{"compound": "OSG network (SiCOH) of composition Si27C18O45H54 with 1.5 silicon atoms per CH3 group", "system": "reaction Si-O + CH3OH → Si-OCH3 + H-O of one molecule with one Si-O bond, post-reaction structure for one scissile bond (1.63 Å, chosen for a low TS), attacked Si center bound to 4 O, leaving-group O to 2 Si at 134° to the scissile bond", "method": "r2SCAN+rVV10", "remark": "the glass is a bond-switching model", "internuclear distance r between the attacked silicon and the leaving oxygen [Å]": 3.79, "internuclear distance r between the attacked silicon and the oxygen of the attacking molecule [Å]": 1.64, "r(O_mol···H_transferred) [Å]": 1.73, "leaving O–transferred H separation [Å]": 0.98}